Simulation summary

formula  symmetry  theory  result  measured
InTeS2  R-3m  r²SCAN+rVV10  density 5.05 g/cm³; energy above competing phases 83 meV/atom; cohesive energy 3.21 eV/atom; states at Fermi level 0.33 per eV per atom  -
2H-NbSe2  P63/mmc  rev-vdW-DF2  density 6.28 g/cm³; energy above competing phases 10 meV/atom; states at Fermi level 1.02 per eV per atom  density 6.28 g/cm³
Sr2LaFe2O7  I4/mmm, tetragonal  DFT (r2SCAN)  shear modulus 77 GPa; Young's modulus 196 GPa  -
B31 rhodium silicide  -  DFT (r2SCAN)  width of the hyperbolic range of photon energy 0.34 eV; chroma C* 6; lightness L* 72; redness a* 0.00; yellowness b* -6; least plasma energy over polarisations 1.22 eV  -